Calculated properties

Li2O(111) (Fm-3m) on a BaMg2Bi2(0001) (P-3m1) substrate was studied in r2SCAN+rVV10, where its work of separation equals 0.614 J/m^2, its shortest interatomic distance across the interface equals 2.03 Å and its interface dipole potential equals -1.83 eV.

In(110) (I4/mmm) on a HfS3(001) (P21/m) substrate was studied in r2SCAN+rVV10 (remark: this method failed a lab check: work of separation), where its work of separation equals 0.412 J/m^2.

Within r2SCAN+rVV10, Ag(111) (Fm-3m) on a ZrB12(111) (Fm-3m) substrate is found to have a work of separation of 2.37 J/m^2, a shortest interatomic distance across the interface of 2.28 Å and a CPD of -1.31 eV.

CuI(111)A (F-43m) on a CsO(010) (Immm) substrate was studied in r2SCAN+rVV10, where its work of separation equals 0.594 J/m^2, its shortest interatomic distance across the interface equals 1.97 Å and its interface dipole potential equals 1.85 eV.

MgO(100) (Fm-3m) on a SnS(100) (Pnma) substrate was studied in r2SCAN+rVV10, where its work of separation equals 0.441 J/m^2, its shortest interatomic distance across the interface equals 3.04 Å and its interface dipole potential equals -0.255 eV.

ScN(100) (Fm-3m) on an AlN(10-10) (P63mc) substrate was studied in r2SCAN+rVV10, where its work of separation equals 1.81 J/m^2, its shortest interatomic distance across the interface equals 1.98 Å and its interface dipole potential equals -0.704 eV.

MgF2(101) (P42/mnm) on a SnO2(100) (P42/mnm) substrate, fit 3 was studied in r2SCAN+rVV10, where its work of separation equals 1.46 J/m^2, its shortest interatomic distance across the interface equals 1.99 Å and its interface dipole potential equals -1.14 eV.

Within r2SCAN+rVV10, P-3m1 MgBr2(0001) on F-43m BeS(110) is found to have a work of separation of 0.191 J/m^2, a shortest interatomic distance across the interface of 3.64 Å and an interface dipole potential of -0.108 eV.

Fm-3m Ni(100) on Fm-3m LiF(100) was studied in r2SCAN+rVV10 (remark: this method failed a lab check: work of separation), where its work of separation equals 0.432 J/m^2.

Within r2SCAN+rVV10, TaS2(0001) (P63/mmc) on a Ti2O(0001) (P-3m1) substrate is found to have a work of separation of 3.37 J/m^2, a shortest interatomic distance across the interface of 2.32 Å and a CPD of 1.43 eV.

Within r2SCAN+rVV10, K(110) (Im-3m) on a MgO(100) (Fm-3m) substrate, fit 2 (remark: this method failed a lab check: work of separation) is found to have a work of separation of 0.201 J/m^2.

Within r2SCAN+rVV10, Fm-3m CeO2(110) on Cc Cu2GeSe3(010) is found to have a work of separation of 1.39 J/m^2, a shortest interatomic distance across the interface of 1.78 Å and an interface dipole potential of -1.50 eV.